Simulation summary

Ta(CH3O)5/Al3Ta(110) (Al-terminated, Al precoverage 17.2 nm⁻²), A = 1.86 nm² by rev-vdW-DF2 (remark: this method missed its lab check on clean surfaces) => adsorption energy, with more negative values meaning stronger binding -2.15 eV
nitrided SiO2/Si(001), Si atom (bonded to 1 N at 1.71 Å, 1 H at 1.81 Å and 2 Si at 2.32 to 2.37 Å; 2.0 Å from the defect's centre; 1.3 Å into the Si from the interface) at a regular Si-Si bond with added F (charge +1; 1.2 Å into the Si from the interface) in a stack by HSE06 ΔSCF (remark: atoms' shifts narrowly missed their lab check; one small model of the interface; the frozen core made Si's shifts 12% too large in test molecules) => Si 2p binding energy shift with respect to the same atom without the defect 1.32 eV
the gas-phase ion-pair formation e⁻ + GeH3Br → GeH3⁺ + Br⁻ + e⁻ by ωB97M-V//ωB97X-D3(BJ) (remark: not checked against measurements) => thermochemical threshold at 0 K 8.09 eV
the reaction MoH2Cp2* → MoH2(Cp)* + (Cp)* on Mo(321) by RPBE//rev-vdW-DF2 (remark: the saddle has no imaginary mode on a rigid slab; it probably has a faster way to split; the top lies below the separated reactants or products) => energy barrier for the surface reaction from the adsorbed initial state -0.04 eV, apparent activation barrier, referenced to the gas-phase reactant -2.25 eV
reaction Co(acac)3* + H* → Co(acac)2* + Hacac* on Co/Si-terminated CoSi(100), Hacac: acetylacetone (enol), acac: acetylacetonate by rev-vdW-DF2 (remark: this method puts whole depositions too far uphill) => ΔE of reaction with adsorbates at infinite separation -1.44 eV
surface reaction CH2CHC(C)O(ads) + O(ads) → CHCHC(C)O(ads) + OH(ads) on Ru(10-15) by RPBE//rev-vdW-DF2 => reaction barrier referenced to the separately adsorbed reactants 2.03 eV
gas-phase ion-pair formation e⁻ + Mo(iPrCp) → Mo⁺ + iPrCp⁻ + e⁻ by B2GP-PLYP-D3(BJ)//ωB97X-D3(BJ) (remark: not checked against measurements) => thermochemical threshold at 0 K 7.64 eV
diamond (C), substitutional B complexed with substitutional Al (BC–AlC), most stable geometry for each charge state by DFT (r2SCAN) => P_min (q = 0), lowest principal value of the elastic dipole tensor Pij (P > 0 for expansion) 18.9 eV, middle principal value of the elastic dipole tensor Pij at q = 0 (positive = expands the crystal) 36.9 eV, largest principal value of the elastic dipole tensor in charge state 0 (positive for lattice expansion) 36.9 eV
(0001) surface of fluorinated α-Al2O3, 15.3 F atoms/nm², reaction Al* + 3 F* + 3 Ga(NMe2)3(g) → Al vacancy + Al(NMe2)3(g) + 3 GaF(NMe2)2(g) at a top Al atom (originally bonded to 3 O and 3 F), cell area 1.37 nm² by rev-vdW-DF2//r2SCAN+rVV10 (remark: r2SCAN+rVV10 missed its lab check on which materials etch; the last uptake includes an O atom's return to its site) => overall energy of reaction per atom etched 4.95 eV
1T-ZrS2 (monolayer, free-standing), defect: F adatom by r2SCAN+rVV10 (remark: depends on the cell's size; not checked against measurements) => binding energy of the free neutral atom to the sheet (positive if bound) 2.56 eV
isolated neutral Sc–Nb atom pair, lowest electronic state found, positive when Nb carries the partial positive charge by scalar-relativistic r2SCAN => electric dipole moment at an internuclear distance of 0.25 Å 2.27 D, electric dipole moment at an internuclear distance of 0.3 Å 1.68 D, electric dipole moment at an internuclear distance of 0.35 Å -0.48 D, electric dipole moment at an internuclear distance of 0.4 Å -1.43 D, electric dipole moment at an internuclear distance of 0.45 Å -1.77 D, electric dipole moment at an internuclear distance of 0.5 Å 1.51 D
reaction NO* → N* + O* on Mo/N-terminated β-Mo2N(001) by rev-vdW-DF2 (remark: this method missed its lab check) => energy barrier for the surface reaction from the adsorbed initial state 0.31 eV
the gas-phase ion-pair formation e⁻ + B(NH2) → B⁺ + NH2⁻ + e⁻ by CCSD(T)//ωB97X-D3(BJ) (remark: not checked against measurements) => thermochemical threshold at 0 K 13.01 eV
gas-phase ion-pair formation e⁻ + SiH3(SMe) → SiH3⁺ + SMe⁻ + e⁻ by PBE0-D3(BJ)//ωB97X-D3(BJ) (remark: not checked against measurements) => thermochemical threshold at 0 K 10.00 eV
reaction SiBrCH3* → SiCH3* + Br* on C54-TiSi2(111) by non-spin-polarized r2SCAN+rVV10//rev-vdW-DF2 in VASP (remark: the same calculation in rev-vdW-DF2 missed its lab check; these minima needn't be the lowest) => forward activation energy from the local minimum immediately preceding the transition state 0.416 eV, reverse barrier height measured from the first local minimum past the saddle point 0.029 eV
HfNiAl (P-62m, no. 189), r2SCAN lattice parameters and atomic positions by DFT (r2SCAN) => average Fermi velocity 4.44 ×10⁵ m/s
second intermediate in the aqueous cleavage of the Ga-O bond of Ga(OH)2(H2O)-OGa(OH)2(H2O) (a cluster model of Ga2O3) by two HF, 3 further explicit waters, etchant at 1 mol/L, its parts already together, a path on which the metal first binds the new group; at this point: with the bond whole and a new group other than water on the metal by B3LYP-D4/C-PCM => Ga–O_LG distance (LG: leaving group) 1.986 angstrom
dissociative electron capture by gaseous Al(SiH3)Cl2 to give Al(SiH3)Cl⁻ and atomic chlorine by r2SCAN-D4//ωB97X-D3(BJ) (remark: not checked against measurements) => thermochemical threshold at 0 K 3.23 eV
freestanding (100)-oriented antipolar Pbca HfO2 thin film with a thickness of 6 cation layers, indices in the a, b, c = 10.0, 5.2, 5.0 Å setting, adsorbate-free by r2SCAN+rVV10 (remark: not checked against measurements) => cation layer 1–2 spacing (surface layer = 1, avg. of both sides) 2.248 angstrom, cation layer 2–3 spacing (surface layer = 1, avg. of both sides) 2.693 angstrom, cation layer 3–4 spacing (surface layer = 1, avg. of both sides) 2.297 angstrom
isolated aluminum adatom on an unsupported 2H-MoTe2 monolayer by rev-vdW-DF2 (remark: a carrier spreads over the cell; not checked against measurements) => ΔHf(q = 0) vs fcc Al 1.96 eV
an O vacancy with added N near the interface of amorphous Al2O3 on amorphous InGaZnO4, 0.2 Å into the amorphous InGaZnO4 from interface 1 by DFT (r2SCAN) (remark: one site in one model; a metastable level in HSE06; the glass itself may hold the carrier; the same calculation in HSE06 missed its lab check) => ε(+1/0) − E_VBM, a-InGaZnO4 0.92 eV, ε(0/-1) − E_VBM, a-InGaZnO4 1.37 eV
F-terminated m-ZrO2(-111) (18.0 F nm⁻²), reaction Zr(OCH3)2* + F* + Si(CH3)3(OCH3)(g) → Zr(OCH3)3* + SiF(CH3)3(g) at a top Zr atom (originally bonded to already come out onto the surface, 6.4 Å from its site, and has 6 F), after surface restructuring, in a cell of 1.33 nm² by ωB97M-V//r2SCAN+rVV10 (remark: not checked against measurements; includes a rearrangement of the surface; the surface has many rebuilt forms, and lower ones may exist; the surface is metastable, as it has a lower form) => ΔE of ligand uptake -0.30 eV
amorphous oxide of In and Ga in the atomic ratio 3:1, O atom (bonded to 3 In and 1 Ga at 2.00 to 2.22 Å), melt-quench model no. 4, without defects by HSE06 on r2SCAN geometries (remark: such values missed their lab check; a learned potential made the glass) => electric quadrupole coupling constant C_Q of the O-17 nucleus 3.11 MHz
HfO2 (polar orthorhombic, No. 29) doped with In and Ta on 6.25% and 6.25% of the cation sites respectively, fully relaxed, one Hf28In2Ta2O64 SQS, uniform switching through the tetragonal P4_2/nmc structure by HSE06 on r2SCAN+rVV10 geometries => calculated energy band gap (at the transition state) 5.44 eV
amorphous InGaZnO4 cooled from the melt at 3 K/ps, Zn atom (bonded to 4 O at 1.88 to 2.00 Å), melt-quench model no. 8, without defects by r2SCAN with semicore states (remark: such values missed their lab check; a learned potential made the glass) => ⁶⁷Zn C_Q -18.3 MHz
Zn diffusion along the Σ5 (210)[001] symmetric tilt grain boundary in fcc Al by DFT-PBEsol (remark: the same calculation in r2SCAN missed its lab check) => activation enthalpy of diffusion in the [001] direction, including any defect formation enthalpy 0.46 eV, activation enthalpy of diffusion in the [1-20] direction, including any defect formation enthalpy 0.83 eV, minimum activation energy over directions, referenced to bulk diffusion -0.83 eV, Ea,gb(min) − Ea,bulk + ΔE_seg -1.01 eV
bare Cu(100), O atom (bonded to 4 Cu of the surface) of reacted O3 (split into O (on Cu) and O2 (on Cu)), coverage 0.99 per nm² by RPBE ΔSCF on r2SCAN+rVV10 geometries (remark: not checked against measurements; other products may be lower) => O 1s core-electron binding energy shift (ΔCEBE) from O-bound O in O3 vapor, vacuum-referenced by adding the adsorbate-free surface's work function -8.09 eV
SiGe (F-43m) with Sn on 3.12% of the Si sites (7.3×10²⁰ cm⁻³), ordered alloy, periodic array of neutral dopants, at the undoped r2SCAN lattice, no spin-orbit coupling by HSE06 on r2SCAN geometries (remark: not checked against measurements) => VBM shift upon doping, with host-core alignment 0.035 eV, Bloch spectral weight of the VB edge 98 %, Sn-projected weight of the valence-band edge 3.4 %, doping-induced conduction band edge shift (aligned at the host cores) -0.001 eV, spectral weight PKm(k) of the conduction band edge state 98 %, percentage contribution of tin to the conduction band minimum (CBM) 1.8 %
SiO2(101) surface in the α-cristobalite phase with a silanol number of 4.9 OH/nm² (single silanols), etch step (*O)SiF3 + MeOH(g) → *OH + SiF3(OCH3)(g) (MeOH breaking the last Si-O back bond; once the site has reacted with 2 HF), in-plane cell area of 1.63 nm² by rev-vdW-DF2//r2SCAN+rVV10 (remark: r2SCAN+rVV10 missed its lab check on barriers; a higher saddle may lie on the way; the saddle covers only a later part of the step) => Ea (from the adsorbed state) 1.23 eV, E(TS) − E(separated reactants) 0.50 eV
a-ZrO2, one Kr atom, single-cell bottleneck in a ring containing 5 zirconium and 5 oxygen atoms, center-to-nearest-atom distance 1.78 Å in the pristine glass, closest approach 2.50 Å between Kr and O by r2SCAN+rVV10 (remark: a learned potential made the glass; bonds of the glass change; a lower path may be missing) => hop length d over the migration barrier 5.0 angstrom, max net atomic shift over the hop (glass atoms only) 2.2 angstrom, diffusion barrier of that individual hop from its less stable site, with coarser settings 0.69 eV, hopping barrier for that one jump from its deeper minimum, using coarser settings 4.13 eV
gaseous SnH2(NMe3)⁻, doublet, in loosely held pieces, anion of: dihydrido(trimethylamine)tin by ωB97X-D3(BJ) => ZPE 3.567 eV
gas-phase electron-impact dissociative ionization YO(OH) + e⁻ → O⁺ + Y(OH) + 2e⁻ by PBE0-D3(BJ)//ωB97X-D3(BJ) (remark: not checked against measurements) => thermochemical threshold at 0 K 19.98 eV